Calculated properties

Q: What does r²SCAN+rVV10 give for the tetragonal polymorph of ZrO2 (P42/nmc) with tin replacing 25% of the host cations (no applied stress, one SQS realization with cell contents Zr24Sn8O64) (remark: the tetragonal cell is distorted, and is tetragonal only on average)?
A: The effective coordination number of Sn is 5.7, the mean interatomic distance from Sn to its bonded neighbors is 2.059 Å, the effective coordination number of Zr is 6.3, the mean interatomic distance from Zr to its bonded neighbors is 2.140 Å, the effective coordination number of O is 3.1 and the mean interatomic distance from O to its bonded neighbors is 2.119 Å.

Q: What does r²SCAN+rVV10 give for HfO2:Sn (non-polar orthorhombic, Pbcn) with Sn at 3.12% of cation sites and 3.12% uncompensated vacancies on the O sites (no applied stress, one SQS realization with cell contents Hf31SnO62)?
A: The effective coordination number of Sn is 4.0, the mean interatomic distance from Sn to its bonded neighbors is 2.413 Å, the effective coordination number of Hf is 5.7, the mean interatomic distance from Hf to its bonded neighbors is 2.075 Å, the effective coordination number of O is 2.9 and the mean interatomic distance from O to its bonded neighbors is 2.077 Å.

Q: What does r²SCAN+rVV10 give for antipolar orthorhombic (Pbca) HfO2 with Sn on 37.5% of the cation sites (stress-free, one quasi-random Hf20Sn12O64 cell)?
A: The effective coordination number of Sn is 6.8, the mean interatomic distance from Sn to its bonded neighbors is 2.128 Å, the effective coordination number of Hf is 6.9, the mean interatomic distance from Hf to its bonded neighbors is 2.134 Å, the effective coordination number of O is 3.5 and the mean interatomic distance from O to its bonded neighbors is 2.130 Å.

Task: estimate the r²SCAN+rVV10 result for Sn-substituted anatase TiO2 (1 Sn on Ti sites per 8 formula units) ((001) epitaxial film at a biaxial misfit strain of 0%, P-42m phase) (remark: not checked against measurements).
Answer: effective coordination number of Sn 6, largest tin shift from the ideal position 0.00 Å and largest oxygen shift from the ideal position 0.10 Å